Q: What does DFT-r2SCAN give for an O atom (bonded to 1 In and 3 Zn; 2.61 Å from the defect) at an O vacancy holding one H (charge -1; as H on metal; the missing O was bonded to 3 In and 1 Zn; nearest metals In at 2.0 Å, In at 2.1 Å, Zn at 2.4 Å, Zn at 3.2 Å and Zn at 3.2 Å) in a-InGaZnO (In:Ga:Zn = 2:1:3) (remark: such values missed their lab check; a learned potential made the glass; it may ionize in a larger cell; metals trap two of the electrons, and in HSE06 such forms are almost never as stable as charge +1; includes a lasting rearrangement of the glass)?
A: The ¹⁷O C_Q is 2.48 MHz and the electric field gradient asymmetry parameter is 0.51.

Task: estimate the HSE06 on r2SCAN geometries result for an O atom (bonded to 4 In at 2.13 to 2.34 Å) in amorphous In-Zn oxide (In:Zn = 1:1) (defect-free, quenched sample 6) (remark: such values missed their lab check; a learned potential made the glass).
Answer: ¹⁷O C_Q -3.05 MHz

Task: estimate the HSE06 on r2SCAN geometries result for an O atom (bonded to 1 In and 2 Ga; to 2 In and 2 Ga without the defect; 1.68 Å from the defect) at an O vacancy (charge +2; the missing O was bonded to 1 In and 2 Ga; nearest metals Ga at 2.0 Å, In at 2.6 Å, Zn at 2.8 Å, Ga at 2.8 Å and Ga at 3.2 Å) in amorphous InGaZnO4 of low density (5.24 g/cm³) (remark: such values missed their lab check; a learned potential made the glass; includes a lasting rearrangement of the glass).
Answer: ¹⁷O C_Q 5.76 MHz

Q: What does LAK on r2SCAN geometries give for an O atom (bonded to 3 In and 1 Zn; 3.19 Å from the defect) at an O vacancy (charge 0; the missing O was bonded to 2 In and 2 Ga; nearest metals Ga at 1.7 Å, In at 1.9 Å, Ga at 2.6 Å, In at 2.7 Å and Ga at 3.6 Å) in amorphous In-Ga-Zn oxide (In:Ga:Zn = 2:3:1) (remark: such values missed their lab check; a learned potential made the glass)?
A: The ¹⁷O C_Q is -2.33 MHz.

Task: estimate the HSE06 on r2SCAN geometries result for an O atom (bonded to 1 Ga and 2 Zn; 1.67 Å from the defect) at interstitial H (charge +1; as a hydroxyl; nearest metals Zn at 2.4 Å, Ga at 2.4 Å, Zn at 2.5 Å, Zn at 2.7 Å and Ga at 2.9 Å) in amorphous gallium-zinc oxide (1:2 Ga:Zn) (remark: such values missed their lab check; a learned potential made the glass; the sign means little, as η is near 1).
Answer: ¹⁷O C_Q 2.76 MHz

Q: What does DFT-r2SCAN give for an O atom (bonded to 3 In and 1 Zn at 2.05 to 2.15 Å) in amorphous indium-zinc oxide (5:1 In:Zn) (defect-free, melt-quenched sample 7) (remark: such values missed their lab check; a learned potential made the glass)?
A: The ¹⁷O C_Q is 2.92 MHz and the electric field gradient asymmetry parameter is 0.62.

Q: What does DFT-r2SCAN give for an O atom (bonded to 1 Ga and 2 Zn at 1.80 to 2.02 Å) in amorphous Ga-Zn oxide (Ga:Zn = 2:1) (defect-free, quenched sample 4) (remark: such values missed their lab check; a learned potential made the glass; the sign means little, as η is near 1)?
A: The ¹⁷O C_Q is -3.17 MHz and the electric field gradient asymmetry parameter is 0.92.

Q: What does LAK on r2SCAN geometries give for an O atom (bonded to 1 In and 2 Ga; 2.74 Å from the defect) at interstitial H (charge -1; as a hydroxyl; nearest metals Ga at 2.3 Å, Ga at 2.5 Å, In at 2.6 Å, Ga at 2.6 Å and In at 2.9 Å) in amorphous indium-gallium oxide (1:1 In:Ga) (remark: such values missed their lab check; a learned potential made the glass; metals trap two of the electrons, and in HSE06 such forms are almost never as stable as charge +1; includes a lasting rearrangement of the glass)?
A: The ¹⁷O C_Q is 5.64 MHz.

Task: estimate the HSE06 on r2SCAN geometries result for an O atom (bonded to 3 In and 1 Zn; 3.45 Å from the defect) at an O vacancy (charge +2; the missing O was bonded to 3 In; nearest metals In at 2.4 Å, In at 2.5 Å, In at 3.0 Å, Zn at 3.1 Å and In at 3.2 Å) in a-InGaZnO (In:Ga:Zn = 3:1:1) (remark: such values missed their lab check; a learned potential made the glass).
Answer: ¹⁷O C_Q -2.13 MHz

Task: estimate the HSE06 on r2SCAN geometries result for an O atom (bonded to 2 In and 2 Zn; 3.24 Å from the defect) at an O vacancy (charge +2; the missing O was bonded to 3 Zn; nearest metals Zn at 2.1 Å, Zn at 2.2 Å, Zn at 2.8 Å, Zn at 2.8 Å and Zn at 3.2 Å) in amorphous indium-zinc oxide (1:2 In:Zn) (remark: such values missed their lab check; a learned potential made the glass; the sign means little, as η is near 1).
Answer: ¹⁷O C_Q 3.64 MHz

Q: What does HSE06 on r2SCAN geometries give for an O atom (bonded to 2 In and 2 Zn; 3.24 Å from the defect) at an O vacancy (charge 0; the missing O was bonded to 3 In; nearest metals In at 1.9 Å, In at 2.0 Å, In at 2.5 Å, Zn at 3.0 Å and Zn at 3.1 Å) in amorphous indium-zinc oxide (2:1 In:Zn) (remark: such values missed their lab check; a learned potential made the glass)?
A: The ¹⁷O C_Q is -2.95 MHz.

Q: What does LAK on r2SCAN geometries give for an O atom (bonded to 1 In and 2 Ga; 3.43 Å from the defect) at an O vacancy holding one H (charge +1; as H on metal; the missing O was bonded to 1 In and 2 Ga; nearest metals In at 1.6 Å, Ga at 1.9 Å, Ga at 3.2 Å, In at 3.2 Å and Ga at 3.3 Å) in amorphous indium-gallium oxide (2:1 In:Ga) (remark: such values missed their lab check; a learned potential made the glass; includes a lasting rearrangement of the glass)?
A: The ¹⁷O C_Q is 4.64 MHz.